PBEsol run on CsRbMgH4 (Cmcm) finished: aggregate shear-wave velocity V_S = 2.041 km/s, θ_D^el = 256.5 K
HSE06 run on caesium hexafluoroplatinate(IV) (Cs₂PtF₆) (Fm-3m, no. 225), in the unit cell of Cs₂NiF₆ finished: calculated minimum direct energy gap = 4.919 eV